Simulation summary

Within binary-encounter-Bethe (BEB) theory on Hartree-Fock orbitals with an ωB97M-V threshold, gaseous AuMe(NH3) (name: ammine(methyl)gold) (remark: not checked against measurements; Hartree-Fock's electronic state may differ from DFT's) is found to have a k_ion (Maxwellian electrons, kBT = 2 eV) of 5.4e-16 m³/s, a k_ion (Maxwellian electrons, kBT = 3 eV) of 3.6e-15 m³/s, a k_ion (Maxwellian electrons, kBT = 5 eV) of 2e-14 m³/s and a k_ion (Maxwellian electrons, kBT = 10 eV) of 9.6e-14 m³/s.
the reaction Mo(CH2CHCH2)Cp(CO)* → Mo(CH2CHCH2)(CO)* + (Cp)* on Mo(321) was studied in optB88-vdW//rev-vdW-DF2 (remark: the same calculation in rev-vdW-DF2 missed its lab check; the saddle is mainly another motion than the bond's breaking), where its activation energy from the adsorbed reactant equals 0.18 eV.
Within r2SCAN+rVV10, an unsupported (101) nanosheet comprising 12 cationic layers of orthorhombic Pca21-ZrO2 (Ps along c, 1 × (OH⁻ on the + face, H⁺ on the − face) adsorbed per cell of area 37 Å²) (remark: not checked against measurements) is found to have a percent change in the distance between cation planes 1 and 2 with respect to the bulk (counting from the positively polarized surface) of -9.2 %, a percent change in the distance between cation planes 2 and 3 with respect to the bulk (counting from the positively polarized surface) of 0.8 %, a percent change in the distance between cation planes 3 and 4 with respect to the bulk (counting from the positively polarized surface) of 0.4 %, a percent change in the distance between cation planes 4 and 5 with respect to the bulk (counting from the positively polarized surface) of -0.4 %, a percent change in the distance between cation planes 5 and 6 with respect to the bulk (counting from the positively polarized surface) of -0.4 % and a percent change in the distance between cation planes 6 and 7 with respect to the bulk (counting from the positively polarized surface) of 0.0 %.
a shorted capacitor of polar (Pca21) Hf0.5Zr0.5O2 (001) between Ta-ended TaN(111) electrodes (8 cation planes thick, ordered alloy, rock-salt TaN strained to fit the film, abrupt single-domain model, polarization counted from cubic fluorite, polarized from bottom to top, with one O moved from the film's outermost layer into the electrode at the bottom interface, one per 79 Å², neutral cell) was studied in PBEsol on r2SCAN+rVV10 geometries (remark: not checked against measurements; an electrode reconstructed; the defect is spread over several sites; an unfinished lab check has two electrodes in the wrong order), where its energy change on moving that oxygen atom into the electrode equals 0.60 eV.
The reaction MoO2Cl* + H2 → MoHOCl(OH)* on amorphous Ta2O5 with 4.7 OH per nm², carrying the product of O-H* + MoO2Cl2 → O-MoO2Cl* + HCl (1.27 nm² surface unit cell) was studied in rev-vdW-DF2//r2SCAN+rVV10 (remark: not checked against measurements; one patch of a glass that a learned potential made; the precursor's own reaction is doubtful; the reference surface relaxed to a lower form; the slab has a lower form), where its transition-state energy relative to the separated reactants equals 1.48 eV and its reaction energy before product desorption, relative to the separated reactants equals 0.35 eV.
Within r2SCAN, Re at the Mo(110)/Ru(0001) coincidence interface (lowest-energy site, 1 solute per 1.05 nm², 15:16 coincidence of surface cells, 24.7° rotation, Ru strained 3% and 0.9%) (remark: an idealized interface, with no sites tried inside the Ru) is found to have a distance from the Re solute to the nearest Ru atom of 2.62 Å, a distance from the Re solute to the nearest Mo atom of 2.64 Å, a Q_Bader(Re solute) of -0.53 e and an atomic volume of the Re solute (Voronoi) of 15.2 Å^3.
the dissociation of CH2C(C)CH2* into CH2CC* and CH2* on Mo/N-terminated β-Mo2N(001) was studied in harmonic transition-state theory on RPBE//rev-vdW-DF2 (remark: the program warned about an electronic state), where its log10(kf/s⁻¹) at 200 °C equals -3.8, its log10(kf/s⁻¹) at 300 °C equals -0.7, its log10(kf/s⁻¹) at 400 °C equals 1.4 and its 300 °C reverse rate constant per site at unit coverages, log10(k/s⁻¹) equals 1.6.
Within r2SCAN, a free-standing 0.76 nm thick (100) film of Rh in Fm-3m (4-atomic-layer slab, ordered H adsorption on the top side at a coverage of 6.9 × 10¹⁴ atoms/cm²) (remark: not checked against measurements; magnetic here, unlike the bulk, perhaps spuriously) is found to have a [E(slab + n H) − E(slab) − (n/2) E(H2)]/n without ZPE of -0.60 eV.
N2 adsorbed on the Ru(10-15) surface was studied in rev-vdW-DF2 (remark: this method missed its lab check), where its adsorption energy, with more negative values meaning stronger binding equals -1.05 eV and its formation energy relative to NH3(g) and H2(g) equals 0.64 eV.
A Zn atom (bonded to 5 O at 1.97 to 2.20 Å) in amorphous indium gallium zinc oxide with an atomic ratio of In:Ga:Zn = 1:1:4 (pristine structure from quench run 1) was studied in HSE06 on r2SCAN geometries (remark: such values missed their lab check; a learned potential made the glass), where its QCC C_Q for Zn-67 equals 6.0 MHz.
Within HSE06, S on N's site in β-Si3N4 in P63/m (on the N site with 3 Si neighbours at a mean 1.73 Å, net spin 1 μB at charge 0 and 0 μB at charge -1) (remark: one charge is never the lowest (negative U); such energies were too low in their lab check) is found to have a classical (Franck-Condon) emission energy for radiative electron capture at charge 0 of 0.73 eV, a vertical photoionization energy for electron emission from charge state -1 of 3.39 eV, a vertical emission energy for radiative capture of a hole by the defect in charge state -1 of 2.38 eV and a vertical optical transition energy for hole ionization at q = 0 of 5.04 eV.
Within r2SCAN+rVV10, one He atom in HfO2 (amorphous) (solute at rest in its lowest-energy site in one amorphous cell, centred 2.35 Å from the nearest atom of the solute-free host, minimum solute–host separation r(He–O) = 2.40 Å) (remark: a learned potential made the glass) is found to have a harmonic vibrational frequency of the guest's highest mode with the glass atoms frozen of 400 1/cm, an ω_harm of the guest (2nd highest mode, fixed host) of 290 1/cm and a rigid-host harmonic frequency ω of guest mode 3 (in descending order of frequency) of 190 1/cm.